Calculated properties

rev-vdW-DF2 with spin-orbit coupling predicts that 6-layer WS2 in the AbA CaC AbA BcB AbA BcB stacking sequence (atomic planes listed from the bottom, A/B/C for anions and a/b/c for cations) (remark: not checked against measurements) has a share of the VBM partial charge density in layer 6 from the bottom of 5 %, a conduction-band minimum (CBM) located 0.53 of the way from Γ to K, measured from the upper-surface vacuum level of -4.470 eV, a layer-projected weight of the conduction band minimum (CBM) on layer 1 from the bottom of 12 %, a layer-projected weight of the conduction band minimum (CBM) on layer 2 from the bottom of 38 %, a layer-projected weight of the conduction band minimum (CBM) on layer 3 from the bottom of 27 % and a layer-projected weight of the conduction band minimum (CBM) on layer 4 from the bottom of 12 %.